Calculated properties

BiInAsSb (112̄0) surface (R3m, No. 160), 4.1-Å-thick slab
functional: LDA
density of states within about 0.2 eV of the Fermi energy: 0.374 states/eV per atom

body-centered tetragonal In (001) surface, 13.9-Å-thick slab
functional: PBE+rVV10L
WF: 4.01 eV
lab value: In (I4/mmm): work function = 4.09 eV (polycrystal, photoelectric effect)